slab model of the monoclinic HfO2 (-111) surface (P21/c, free-standing, 6 cation layers), bare, doped with 1 Ca for Hf and 1 O vacancy per 44 Å² cell, dopants in the second cation layer by one-shot HSE06 on r2SCAN+rVV10 orbitals and geometries (remark: the same calculation in r2SCAN+rVV10 missed its lab check) => segregation energy from the film's middle (negative if favorable) -0.311 eV per Ca